DFT results

GGA-PBEsol run on rhombohedral Ga₃BP₄ (space group R3m, no. 160) finished: calculated smallest direct gap = 0.737 eV